We ran WC on the B2 VRu (110) surface (6.3 Å thick layer) and found that its density of states within about 0.2 eV of the Fermi level is 1.000 states/eV per atom. When the Ga2Sn2Bi (101) surface (space group No. 139) (7.5 Å thick layer) is calculated with LDA (remark: doubtful), the density of states within about 0.2 eV of the Fermi level is 0.445 states/eV per atom. We ran r²SCAN+rVV10 on the Ta2MoCo9 (0001) surface (space group No. 164) (12.4 Å thick layer) and found that its density of states within about 0.2 eV of the Fermi level is 1.004 states/eV per atom. We ran optPBE-vdW on the In2Te (001) surface (space group No. 12) (6.2 Å thick layer) (remark: doubtful) and found that its density of states within about 0.2 eV of the Fermi level is 0.368 states/eV per atom.